Q: What does r2SCAN give for the (100) surface of Cd2Si2AsP3 (space group C2) (ending in half a plane of P over CdSi)?
A: The shift of the outer P atoms toward the vacuum, relative to the slab midplane is 0.12 Å.

Q: What does r2SCAN+U give for the (10-14) Ba2 Ni1 O6 Te1 surface (space group R-3m, #166) (terminated by a half-occupied layer of Ba, with O beneath)?
A: The shift of the outer Ba atoms toward the vacuum, relative to the slab midplane is -0.25 Å.

Task: estimate the r2SCAN result for the (010) surface of Bi3GaO6 (space group Cmc21) (ending in 2 O over O).
Answer: shift of the outer O atoms toward the vacuum, relative to the slab midplane -0.11 Å

Task: estimate the r2SCAN result for the (101) As2 Pd2 Sr1 surface (space group I4/mmm, #139) (As-terminated, with Pd beneath).
Answer: shift of the outer As atoms toward the vacuum, relative to the slab midplane 0.05 Å

Task: estimate the r2SCAN result for the (011) B3 Ge1 surface (space group Imma, #74) (terminated by 2 B, with B3 Ge1 beneath).
Answer: shift of the outer B atoms toward the vacuum, relative to the slab midplane -0.07 Å

Q: What does r2SCAN give for the (001) surface of tetragonal YOF (space group P4/nmm) (ending in F over Y)?
A: The shift of the outer F atoms toward the vacuum, relative to the slab midplane is -0.23 Å.

Task: estimate the r2SCAN result for the (11-20) Ba1 F6 Zn2 surface (space group P-31m, #162) (terminated by 2 F, with F beneath).
Answer: shift of the outer F atoms toward the vacuum, relative to the slab midplane -0.15 Å

Q: What does r2SCAN give for the (10-10) Cs2 O6 S2 surface (space group P6_3mc, #186) (terminated by Cs (out of CsS2), with O, 2 O, 2 S (out of CsS2) and 2 O beneath)?
A: The shift of the outer Cs atoms toward the vacuum, relative to the slab midplane is -0.07 Å.

Task: estimate the r2SCAN+rVV10 result for the (11-20) As1 Sc3 Te3 surface (space group P6_3/m, #176) (terminated by a half-occupied layer of As, with Sc beneath).
Answer: shift of the outer As atoms toward the vacuum, relative to the slab midplane -0.09 Å

Q: What does r2SCAN give for the (010) surface of Ca2Zn3Si (space group Fmmm) (ending in half a plane of CaZn2 over CaZnSi)?
A: The shift of the outer Ca atoms toward the vacuum, relative to the slab midplane is -0.55 Å and the shift of the outer Zn atoms toward the vacuum, relative to the slab midplane is -0.12 Å.

Q: What does r2SCAN+rVV10 give for the (10-10) EuAu3(CN)6·3H2O surface (space group P6_3/mcm, #193) (terminated by a half-occupied layer of Au, with 2 H beneath)?
A: The shift of the outer Au atoms toward the vacuum, relative to the slab midplane is -0.95 Å.

Task: estimate the r2SCAN result for the (102) chalcopyrite CuAlSe2 surface (CuAlSe2-terminated, with CuAlSe2 beneath).
Answer: shift of the outer Cu atoms toward the vacuum, relative to the slab midplane -0.57 Å

Q: What does r2SCAN give for the (111) Cr1 N1 surface (space group Cmcm, #63) (terminated by a half-occupied layer of Cr, with N beneath)?
A: The shift of the outer Cr atoms toward the vacuum, relative to the slab midplane is -0.23 Å.

Q: What does r2SCAN+rVV10 give for the (40-1) Mn1 Se6 Ta2 surface (space group C2/m, #12) (Se-terminated, with Ta beneath)?
A: The shift of the outer Se atoms toward the vacuum, relative to the slab midplane is 0.28 Å.

Q: What does r2SCAN give for the (100) surface of VAuAl (space group P4/nmm) (ending in VAuAl over VAuAl)?
A: The shift of the outer V atoms toward the vacuum, relative to the slab midplane is -0.02 Å, the shift of the outer Au atoms toward the vacuum, relative to the slab midplane is -0.10 Å and the shift of the outer Al atoms toward the vacuum, relative to the slab midplane is -0.10 Å.

Task: estimate the r2SCAN result for the (10-11) H3 I1 Sr2 surface (space group P-3m1, #164) (terminated by a half-occupied layer of H, with H and Sr2I beneath).
Answer: shift of the outer H atoms toward the vacuum, relative to the slab midplane -0.55 Å

Q: What does r2SCAN give for the (001) surface of TiCoP (space group Pnma) (ending in Ti over P)?
A: The shift of the outer Ti atoms toward the vacuum, relative to the slab midplane is -0.10 Å.

Task: estimate the r2SCAN result for the (001) C3 N2 Ti6 surface (space group C2/m, #12) (terminated by a half-occupied layer of N, with 3 Ti beneath).
Answer: shift of the outer N atoms toward the vacuum, relative to the slab midplane -0.22 Å

Task: estimate the r2SCAN result for the (100) Ba1 F4 H2 O2 Te1 surface (space group Pmn2_1, #31) (H-terminated, with OF beneath).
Answer: shift of the outer H atoms toward the vacuum, relative to the slab midplane 0.13 Å

Task: estimate the r2SCAN+rVV10 result for the (10-1) C12H12Br2N2Zn surface (space group P-1, #2) (terminated by Br (out of H2Br2), with H (out of CH), H, ZnBr (out of ZnCBr), C (out of C2H), a half-occupied layer of C2H2, N, CH (out of C2H), N, C (out of ZnCBr), C (out of CH), CH3, CH, C, C2H, CH2, C, H2Br (out of H2Br2) and C beneath).
Answer: shift of the outer Br atoms toward the vacuum, relative to the slab midplane 0.06 Å

Q: What does r2SCAN give for the (100) Ba1 Ir2 Si2 surface (space group P2_1/c, #14) (Si-terminated, with Ir beneath)?
A: The shift of the outer Si atoms toward the vacuum, relative to the slab midplane is 0.05 Å.

Task: estimate the r2SCAN result for the (101) tau-MnAl surface (MnAl-terminated, with MnAl beneath).
Answer: shift of the outer Mn atoms toward the vacuum, relative to the slab midplane 0.02 Å and shift of the outer Al atoms toward the vacuum, relative to the slab midplane 0.12 Å

Task: estimate the r2SCAN result for the (011) surface of CaP2O6 (space group P21/c) (ending in O over O (out of CaO), Ca, Ca (out of CaO), PO3, 2 O, P and 3 O).
Answer: shift of the outer O atoms toward the vacuum, relative to the slab midplane 0.04 Å

Q: What does r2SCAN give for the (010) surface of BaSi2O4(OH)2·2H2O (space group P21/c) (ending in H (out of O2H) over H, OH, O, H, SiOH, 2 O (out of O2H) and BaO)?
A: The shift of the outer H atoms toward the vacuum, relative to the slab midplane is -1.52 Å.